Within GGA-PBEsol, Rb4SeTe (R-3m) (remark: doubtful) is found to have a hole mass (harmonic mean over directions) of 2.339 m_e.
a (110)-oriented VRh₂Ga surface (P4/mmm) (slab thickness = 3.9 Å) was studied in r²SCAN, where its density of states within about 0.2 eV of the Fermi level equals 1.097 states/eV per atom.
Within r²SCAN, Ag₂Ga (P2/m) is found to have a volume of 16.9 Å³/atom.
A neutral Te vacancy (site 1 of 6) in CdHg5Te6 (P1) (24-atom cell) was studied in M06, where its calculated widest gap near the Fermi level equals 1.218 eV and its calculated gap between filled and empty levels equals 1.218 eV.
Within SevenNet-l3i5 (machine-learned potential), YIn₃Ir₄O₁₄ (R3̄m) is found to have a bulk modulus of 186 GPa.
CaIn₂Ge₂ (P3̄m1) was studied in PET-OMat-S (machine-learned potential), where its bulk modulus equals 38 GPa.
Within r²SCAN, ordered MnFeCoGa₀.₅Al₀.₅ (P4̄m2) (remark: doubtful: it relaxed to a cell whose proportions differ from the given one's by over 8%) is found to have a density of states within about 0.4 eV of the Fermi level of 0.743 states/eV per atom, a spin polarisation near the Fermi level of -37.42 % and a largest spin moment on one atom of 3.209 μB.
Within HISS+SOC, BiGaO₃ (P2₁/c) is found to have a calculated band gap of 4.49 eV.
a (100)-oriented KAuBr₃ surface (C2/m) (slab thickness = 16.2 Å) was studied in HISS, where its ionization energy equals 6.48 eV.
Mg₂ZrAgAuGa₂ (P2/m) was studied in vdW-DF3-opt2, where its density of states within about 0.4 eV of the Fermi level equals 0.443 states/eV per atom.
Within HSE06, a (101̄0)-oriented Na₃Sr₃Sb₂Bi surface (P6̄2m) (slab thickness = 14.2 Å) is found to have a calculated band gap of 0.83 eV.
The (100) surface of Pt4CuGa (C2/m) (16.5 Å film) was studied in optPBE-vdW, where its work function equals 5.75 eV.